* the reaction Co(EtCp)2* → Co(cyclo[C(CHCH3)CHCHCHCH])(EtCp)* + H* on Al/Co-terminated CoAl(110) precovered with 1.9 CH3CH(CH2)CH3 per nm², 1.6 nm² cell: harmonic transition-state theory on rev-vdW-DF2 (remark: this method missed its lab check on clean surfaces' barriers; the program warned about an electronic state; may be too fast, as any rise to the separated fragments isn't counted) lg(k_fwd/s⁻¹) at 200 °C 6.1, lg(k_fwd/s⁻¹) at 300 °C 7.4, lg(k_fwd/s⁻¹) at 400 °C 8.3
* reaction CH3N(CH3)CHC(CH3)O* → CH3N(CH)CH3* + CH3CO* on Ni-terminated δ-Ni2Si(100) (axes b < a < c): harmonic transition-state theory on r²SCAN+rVV10//rev-vdW-DF2 (remark: the same calculation in rev-vdW-DF2 missed its lab check on barriers) lg(k_fwd/s⁻¹) at 200 °C 0.7, lg(k_fwd/s⁻¹) at 300 °C 3.2, lg(k_fwd/s⁻¹) at 400 °C 4.9, log10 of the reverse rate constant in s⁻¹ at 300 °C, per site at unit coverages 5.0